First-principles data

With PBEsol on rescaled r2SCAN geometries (VASP), we obtain for Cd_Ga at the ESF on the (111) plane in GaAs (F$\bar{4}$3m) (q = -1, with respect to the same defect in the bulk on the polar fault's low-energy side) (remark: not checked against measurements; uncertain by about 0.005 eV from the potential step across the fault) a site energy at 1.2 Å from the fault center toward the anion face (cubic stacking) of 0.006 eV, an E$_{site}$ at d = 2.0 Å from the fault center (cation-face side, hexagonal layer) of -0.013 eV and an E$_{site}$ (hexagonal stacking, 4.5 Å from the fault midplane toward the anion face) of -0.017 eV.
With PBEsol on rescaled r2SCAN geometries (VASP), we obtain for lead occupying the silicon site at a fault with the (4,1) stacking sequence on the (0001) plane of SiC (P6$_3$mc) (4H host, Zhdanov sequence running toward the Si-terminated surface, 0 charge state, energy zero at its bulk hexagonal site) (remark: not checked against measurements) a segregation energy in a cubic-stacked layer 0.3 Å from the fault centre towards the cation face of 0.045 eV, a site energy at 2.2 Å from the fault center toward the anion face (cubic stacking) of 0.043 eV and an E$_{site}$ at d = 2.8 Å from the fault center (cation-face side, hexagonal layer) of -0.002 eV.
Calculations on Sn on Ga's site at the antiphase boundary on (110) in GaP (F-43m) (after sliding sideways from the ideal structure, charge +1, relative to its site in the bulk) with HSE06 on r2SCAN geometries (VASP) (remark: not checked against measurements) yield an E$_{seg}$ (0.9 Å from the fault midplane, coordinated by 3 P + 1 Ga) of -0.324 eV and an E$_{site}$ at d = 2.9 Å from the fault center (next to 4 P) of -0.014 eV.
With HSE06 on r2SCAN geometries (VASP), we obtain for interstitial He at the (111) extrinsic stacking fault in Ge (Fd$\bar{3}$m) (defect charge 0, most favorable bulk site taken as zero) (remark: not checked against measurements) an E$_{site}$ at d = 0.4 Å from the fault center (next to 4 Ge) of -0.007 eV and an E$_{site}$ at d = 3.3 Å from the fault center (next to 6 Ge) of -0.273 eV.